First-principles data

| crystal | space group | case | theory | remark | electron band mass [m_e] |
|---|---|---|---|---|---|
| CdGa2GeO6 | C2/c | - | PBEsol+D3(BJ) | - | 0.27 |
| Ga<sub>3</sub>AlBAs<sub>5</sub> | Cm | - | PBEsol+D3(BJ) | - | 0.29 |
| SiAsS | P-1 | 2D slab, 4 layers | HLE17 | doubtful: the cell may not be fully relaxed | 0.47 |
| ordered WS<sub>1.5</sub>Te<sub>0.5</sub> | C2/m | - | DFT (LDA) | - | 0.52 |
| Pb<sub>3</sub>Sn<sub>2</sub>SeTe<sub>4</sub> | I4/mmm | - | DFT-r2SCAN | doubtful: the gap is so narrow that the bands may be inverted | 0.18 |
| bismuth rhodium bromide (BiRhBr<sub>6</sub>) | C2 | 2D slab, 3 layers | r2SCAN+D3(BJ) | - | 3.89 |
| ThOI<sub>2</sub> | R3m | - | r2SCAN+D3(BJ) | - | 0.70 |
| CaPb<sub>2</sub>O<sub>2</sub>Cl<sub>2</sub> | C2/m | - | vdW-DF2 | - | 0.62 |
| Al<sub>6</sub>AsN<sub>5</sub> | P31m | - | DFT (LDA) | - | 0.28 |
| ordered Cd<sub>0.6</sub>Zn<sub>0.4</sub>S<sub>0.4</sub>Se<sub>0.6</sub> | R3m | - | PBEsol+D3(BJ) | - | 0.09 |
| Mg<sub>3</sub>LuSc<sub>2</sub>N<sub>3</sub>O<sub>3</sub> | C2/m | - | DFT-r2SCAN | - | 0.26 |
| LaYSn2Sb2O12 | P31m | - | DFT-r2SCAN | - | 0.53 |
| cesium magnesium phosphide (Cs<sub>4</sub>MgP<sub>2</sub>) | R-3m | - | WC | - | 0.27 |
| WSTe | Pm | - | sX-LDA | - | 0.52 |
| lanthanum lutetium oxide (LaLuO<sub>3</sub>) | P6<sub>3</sub>/mmc | - | DFT-r2SCAN | - | 0.44 |
| GeO | Imm2 | 2D slab, 2 layers | rVV10 | - | 1.46 |